Computed values

compound	symmetry	case	functional	cell volume per atom [Å³ per atom]
Sn8SSe6Te	Cmmm	-	DFT (r2SCAN)	27
Bi2 In3	C2/m	-	hybrid DFT (HSE06)	33
C3 Si2 Zr1	Imm2	+3% strain applied along the [010] axis	AM05	12
BiMoN3	Cmcm	-2% biaxial strain in the (001) plane	hybrid DFT (HSE06)	14
ordered In₀.₆Ga₀.₄As	Imm2	-	DFT-PBEsol	26
Nb2MoRu	Fm-3m	-	mBEEF	16
Al1 Ga2 N4 Sc1	P2/m	-	DFT (LDA)	9
Hg1 Mg2 O6 Zn3	P3m1	-	DFT-PBEsol	13
Cu1 Mg2 Sc2	I4/mmm	-	hybrid DFT (HSE06)	21
ordered SnS₁.₇₅Se₀.₂₅	R3m	under an applied pressure of 1.5 GPa	PET-OMat-S (machine-learned potential)	24
Al3 Cu2 Y1	P6/mmm	-	AM05	16
Ga4PAsSb2	R3m	at 4.5 GPa	SevenNet-l3i5 (machine-learned potential)	24